Calculated properties

Calculations on a substitutional P at the Si dangling-bond site (three N neighbours) near the interface between Si₃N₄ and the polar faces of Al₀.₂₅Ga₀.₇₅N (1.0 Å into the amorphous Si3N4 from interface 2, the N face, (000-1), of Al0.25Ga0.75N against Si3N4) with HISS (remark: one site in one model; shallow levels aren't counted; the defect moves or rebonds away from this site) yield a thermodynamically stable charge state for E_F at the Al₀.₂₅Ga₀.₇₅N valence band maximum of 2 e and a stable charge state at the CBM of Al₀.₂₅Ga₀.₇₅N of -2 e. With r2SCAN+rVV10, we obtain for a cluster of 3 Pd atoms on W(110) precovered with 0.5 ML of O at threefold sites in a (2×1) pattern (lowest form found, unreacted with the surface) (remark: this method missed its lab check; rests on an intact structure that is metastable against reacting with the surface; this method wrongly makes the bulk metal magnetic) an energy per atom relative to the bulk metal of 0.08 eV. With r2SCAN+rVV10, we obtain for tetragonal (P42/nmc) Hf0.5Zr0.5O2 with La on 6.25% of the cation sites and W on 3.12% of the cation sites (stress-free, one quasi-random Zr15Hf14La2WO64 cell) a mass density ρ of 8.154 g/cm^3 and an effective polar phonon frequency of 220 1/cm. With HSE06 on r2SCAN geometries, we obtain for substitutional B on the Al site at the As-core undissociated 60° dislocation in AlAs (aluminium arsenide) (F-43m, no. 216) (Burgers vector 1/2⟨110⟩, line along ⟨110⟩, glide plane (111), core structure: glide set, with a 5/7 ring and a single period, one defect per 16.1 Å of line) (remark: the same calculation in r2SCAN missed its lab check in Si) a binding energy to the dislocation in charge state 0 (positive = attractive) of 0.61 eV. Calculations on P on Si's site next to interstitial H in α-quartz SiO2 (P3221) (net spin 0 μB at charge +2 and 1 μB at charge +1) with HISS (remark: it has rearranged away from the named sites; one charge is never the lowest (negative U); the pair isn't bound at some charges) yield a ΔQ (+2/+1) of 7.27 amu^½ Å and a maximum atomic displacement between charge states +2 and +1 of 1.04 Å. With r2SCAN on r2SCAN+rVV10 geometries, we obtain for one H2O molecule in Nb₂O₅ (amorphous) (remark: not checked against measurements; a learned potential made the glass; for the intact gas, which may also react with the glass; in some cells one of the path's saddles is unconfirmed, so the barrier may be too low, or a lower path may be missing, or what the saddle joins is unconfirmed, or the barrier is only a lower bound for its path, or counted from a lower form of the glass, or the energy may include a settling of the glass) an energy barrier for diffusion along the easiest path through the glass (highest point minus lowest-energy site, median of 5 supercells) of 1.41 eV. Calculations on substitutional Sb on the C site in Si₂CN₄ (silicon carbodiimide nitride) (Aea2, no. 41) (with the pure elements as reservoirs) with r2SCAN with HSE06 band edges (remark: not converged with the cell's size; not checked against measurements) yield an E_form (E_F at midgap) of 3.00 eV and a thermodynamically stable charge state at E_F = E_VBM + E_g/2 of -1 e. With LDA, we obtain for a bilayer of MoSiGeN4 (N-Ge-N-Mo-N-Si-N from the bottom) on WSi2N4 in AbBcBbA CbBaBbC stacking (sites lettered from the bottom, anions in capitals, strained to a common lattice) (remark: not checked against measurements) a VB edge position relative to E_vac on the upper side of -4.724 eV and a CBM vs. vacuum (top surface) of -3.935 eV.